Simulation summary

Formula  Case  Theory  Average distance between the defect Al atom and 4 neighboring O atoms [Å]
hafnon (HfSiO4)  pair made of Ti substituting for Hf and Al substituting for Si (Ti(Hf)–Al(Si)), defect charge -1, Cs point symmetry  RPBE at r2SCAN's lattice  1.734